DFT results

formula  system  functional  remark  result
thermal atomic layer deposition of Mo on Mo(110) using Mo((CH3)3CN)2(N(CH3)2)2 followed by B2H6  doses: 10 Pa for 2 s then 100 Pa for 10 s, with 5 s purges  a mean-field microkinetic model on r2SCAN+rVV10//rev-vdW-DF2 (worse than guessing on published processes)  this model missed its lab check; the model has no sink for the precursor's carbon, so any that stays limits growth; saturation is unsure, as dense layers rebuild the surface; no growth of Mo, with solid B favoured; that may be false, as this functional puts deposition too far uphill  net areal density of Mo atoms added per cycle at 200 °C 0.00 atoms/nm²; net areal density of Mo atoms added per cycle at 300 °C 0.00 atoms/nm²; net areal density of Mo atoms added per cycle at 400 °C 0.00 atoms/nm²
thermal ALD process for Mo3Si with MoCl4 as the first precursor and Si3H8 as the second reactant on Si-terminated Mo3Si(110)  doses: 10 Pa for 2 s then 100 Pa for 10 s, with 5 s purges  a mean-field microkinetic model on RPBE//rev-vdW-DF2 (worse than guessing on published processes)  this model missed its lab check; some by-products' volatility is assumed; self-limited growth, off the film's composition; the amount may depend on the film's assumed reach  net areal density of Mo atoms added per cycle at 200 °C 7.4 atoms/nm²; net areal density of Si atoms added per cycle at 200 °C 15 atoms/nm²; net areal density of Mo atoms added per cycle at 300 °C 7.8 atoms/nm²; net areal density of Si atoms added per cycle at 300 °C 16 atoms/nm²; net areal density of Mo atoms added per cycle at 400 °C 7.2 atoms/nm²; net areal density of Si atoms added per cycle at 400 °C 14 atoms/nm²
thermal-mode ALD of MoSi2, step 1 Mo(C6H6)2, step 2 SiH4, step 3 H2, on the Si-terminated tetragonal MoSi2(112) growth surface  doses: 10 Pa for 2 s then 100 Pa for 10 s then 100 Pa for 10 s, with 5 s purges  a mean-field microkinetic model on optB88-vdW//rev-vdW-DF2 (worse than guessing on published processes)  this model missed its lab check; the model has no sink for the precursor's carbon, so any that stays limits growth; saturation is unsure, as dense layers rebuild the surface; self-limited growth, with solid SiC favoured  net areal density of Mo atoms added per cycle at 300 °C 0.32 atoms/nm²; net areal density of Si atoms added per cycle at 300 °C 0.63 atoms/nm²